DFT results

formula, space group, system, functional, remark, result, experiment
La2Pt2SiGe, No. 44, 1 + 1 superlattice, DFT (PBE), -, heat of formation -1.13 eV/atom, -
Cu2RhNiAl4, No. 25, -, WC, -, density of states within about 0.4 eV of the Fermi energy 0.316 states/eV per atom, -
AlInGaSb3, No. 31, 2 + 2 superlattice, DFT (PBE), -, cell volume per atom 32.2 Å3/atom, -
InGaSeTe, -, "sheet, two layers, turned 180°, Se over Te", PBE+D3(BJ), -, length of lattice vector a 4.033 Å; mean distance to the closest neighbouring atom 2.638 Å; vertical distance between the top and bottom atoms 14.36 Å; center-to-center interlayer distance 9.108 Å, -
SbBiSeTe2, -, "free-standing 2D crystal, two layers, turned 180°, Te over Se", PBEsol+D3, -, interlayer binding energy of the bilayer 0.439 J/m2, -
MgHgO2, No. 156, -, DFT (PBEsol), -, cell volume per atom 14.3 Å3/atom, -
OsAsP, P2/m, 1 + 1 superlattice, DFT (PBEsol), -, me* 0.79 mₑ, -
GeSnO4, P21/m, -, DFT (PBE), -, direction-averaged hole mass mh (harmonic mean) 2.165 mₑ, -
CoNi2Cu, No. 156, -, DFT (PBEsol), -, heat of formation 0.05 eV/atom, -
Ga2AlInN2As2, No. 156, 1 + 1 superlattice, DFT (PBE), -, density of states within about 0.4 eV of the Fermi energy 0.215 states/eV per atom, -
CsRbSe, P4/nmm, 3 + 3 superlattice, DFT (PBEsol), -, heat of formation -1.07 eV/atom, -
BiAsSe2Te, -, "free-standing 2D crystal, two layers, parallel, Te over Bi", HSEsol, doubtful, ionization potential 6.18 eV, -
Mg3P2, Pn-3m, -, DFT (PBEsol), -, heat of formation -0.47 eV/atom, "Mg3P2 (Ia-3): formation enthalpy -464.6 kJ/mol (298 K, relative to white phosphorus)"
AlAg, P4/mmm, 3 + 3 superlattice, DFT (PBE), -, theoretical density 6.557 g/cc; mean distance to the closest neighbouring atom 2.836 Å; length of lattice vector a 2.871 Å; unit-cell parameter c 12.43 Å; average distance from Al to its 12 nearest neighbors 2.874 Å; average distance from Ag to its 12 nearest neighbors 2.909 Å, -
Pb2CGe, No. 186, -, DFT (PBE), -, heat of formation 0.99 eV/atom, -
CsRbSnCl6, No. 216, 1 + 1 superlattice, DFT (PBEsol), -, heat of formation -1.58 eV/atom, -
BaSrZr2O6, P4/mmm, -, DFT (PBEsol), -, theoretical density 5.841 g/cc; length of lattice vector a 4.152 Å; average distance from Zr to its 6 nearest neighbors 2.076 Å, -
Zr4S4SeTe3, No. 8, -, SevenNet-0 (machine-learned potential), -, heat of formation -1.24 eV/atom, -
InAlSbP, No. 25, -, DFT (PBEsol), -, heat of formation -0.18 eV/atom, -
HfZrTaNbS8, P2/m, 1 + 1 superlattice, DFT (LDA), doubtful: it includes the strain energy of another functional's geometry, heat of formation -1.43 eV/atom, -
BiRuO3, No. 161, -, DFT (PBEsol), doubtful: it includes the strain energy of another functional's geometry, heat of formation -1.00 eV/atom, -
BaSrZrSnO6, No. 99, 1 + 1 superlattice, DFT (PBEsol), -, theoretical density 6.272 g/cc; mean distance to the closest neighbouring atom 2.214 Å; length of lattice vector a 4.138 Å; unit-cell parameter c 8.208 Å; average distance from Sn to its 6 nearest neighbors 2.057 Å; average distance from Zr to its 6 nearest neighbors 2.071 Å, -
Al2PbGeI2, -, "sheet, two layers, parallel, I over Pb", PBE+D3(BJ), doubtful, vacuum work function 3.84 eV, -
Y2MnNiCo2, No. 51, 1 + 1 superlattice, DFT (PBE), -, net spin moment 0.51 μ_B/atom, -
MoWSSe3, No. 156, 2 + 2 superlattice, r2SCAN+rVV10, -, direction-averaged hole mass mh (harmonic mean) 0.829 mₑ, -
Sn2S3Te, No. 5, -, DFT (r2SCAN), -, heat of formation -0.34 eV/atom, -
Pb2Sn2SeSTe2, No. 123, 1 + 1 superlattice, PET-MAD-S 1.6 (machine-learned potential), -, bulk modulus 45 GPa, -
Ba2ZrSnO6, No. 123, -, rigid-ion Morse (force field), -, cell volume per atom 14.4 Å3/atom, -
Zn2SeS, No. 8, -, Stillinger-Weber (force field), -, cell volume per atom 21.4 Å3/atom, -
Ba2TaSnO6, No. 166, 2 + 2 superlattice, DFT (PBEsol), -, cell volume per atom 14.9 Å3/atom, -
ZrTiN2, No. 12, -, MACE-MPA-0 (machine-learned potential), -, cell volume per atom 11.0 Å3/atom, -
Ta3Sb, No. 223, -, DFT (LDA), -, heat of formation -0.14 eV/atom, -